Simulation summary

Crystal & Case & Method & Remark & Result \\
\hline
transition state 2 of the Ge(OH)3-OGe(OH)3 + OH⁻ reaction in aqueous solution (Ge–O scission, cluster model of GeO2) & 6 further explicit waters, etchant at 1 mol/L, associative path; at this point: Ge-O breaks & ωB97M-V/SMD//B3LYP-D4 & - & Ge-O WBO (bond to leaving group) 0.13; net atomic charge of the germanium centre from intrinsic atomic orbitals 1.75 e; IAO partial charge of the leaving oxygen atom -1.00 e \\
H3PO4-mediated Si–O bond scission in the SiO2 model cluster Si(OH)2F-OSi(OH)3 in water & etchant 1 mol dm⁻³, 1 additional explicit solvent water, associative mechanism & LC-ωPBE-D3(BJ)/SMD//B3LYP-D4 & this method missed its lab check; in ωB97M-V/SMD it lies below a neighboring minimum, so is no barrier from that side & Gibbs free energy of the first transition state (Si-O bond formation) relative to the separated reactants at 25 °C 15.8 kJ mol⁻¹ \\
amorphous In-Ga oxide (In:Ga = 1:1) & O atom (neighbours Ga at 1.93 Å (which has 4 O), In at 2.12 Å (4 O), In at 2.18 Å (5 O), In at 2.42 Å (6 O); 2.65 Å from the defect) at an O vacancy with one H 4.3 Å away (charge -1; as H on metal; the missing O was bonded to 1 In and 2 Ga; the metals nearest to the vacant site are Ga at 1.6 Å, Ga at 1.7 Å, In at 1.8 Å, Ga at 2.7 Å and Ga at 4.2 Å) & DFT-r2SCAN & such values missed their lab check; a learned potential made the glass; metals trap two of the electrons, and in HSE06 such forms are almost never as stable as charge +1 & ¹⁷O quadrupole coupling constant (C_Q) 3.13 MHz; quadrupole asymmetry parameter η 0.28 \\
Cu impurity at the coincidence interface of (111)-oriented Ir and (0001)-oriented Ti & in place of the most compressed Ir, solute density 1 per 1.02 nm², commensurate at 16:13 surface cells, rotated through 13.9°, Ti lattice strained by 2.7% and 2.7% & DFT-r2SCAN & not checked against measurements; an idealized interface, with no sites tried inside the Ti; the interface's composition is only metastable; a lower structure may exist & segregation energy ΔE_seg from a bulk Ir substitutional site (negative if bound) -0.34 eV \\
Al vacancy near the SiO2/polar-Al0.25Ga0.75N interfaces & 1.4 Å into the Al0.25Ga0.75N from interface 2 (N-face (000-1) Al0.25Ga0.75N against SiO2), site bonded to 4 N & DFT-r2SCAN & one site in one model; the defect moves or rebonds away from this site; includes a wider rearrangement of the stack; the same calculation in HSE06 missed its lab check & effective electron correlation energy, U_eff, of the defect in charge state 0 -0.48 eV; effective electron correlation energy, U_eff, of the defect in charge state -1 0.64 eV \\
In-Ga-O in the amorphous phase (In:Ga at. ratio 1:5) & O atom (bonded to 2 In and 2 Ga at 1.88 to 2.32 Å), sample 8, generated by quenching, no defect introduced & HSE06 on r2SCAN geometries & such values missed their lab check; a learned potential made the glass & ¹⁷O quadrupole coupling constant (C_Q) 1.88 MHz \\
bare TiN(100) & surface N atom (bonded to 5 Ti, and to Ga of the adsorbate; 0.1 Å below the adsorbate-free surface's top heavy atom) beside the adsorbed product of the step GaMe3 → GaMe2* + Me*, coverage 0.86 per nm² & RPBE ΔSCF on r2SCAN+rVV10 geometries & its lab check passed, but had no case like this; the program warned about the relaxation's electronic state; the product may have lower forms & N 1s core-level binding energy relative to E_F (calibrated against one experimental peak) 396.99 eV; N 1s chemical shift referenced to the substrate's own N 1s line -0.23 eV \\
hydroxylated anatase TiO2(001), with 4.7 terminal OH per nm² & In atom (bonded to 3 C, and to O of the surface) of intact adsorbed InMe3, coverage 0.78 per nm² & PBEsol ΔSCF on r2SCAN+rVV10 geometries & not checked against measurements; the real surface's full reconstruction is left out & BE(In 3d5/2) − BE(In 3d5/2, In bonded to 3 C in gaseous InMe3) -1.42 eV \\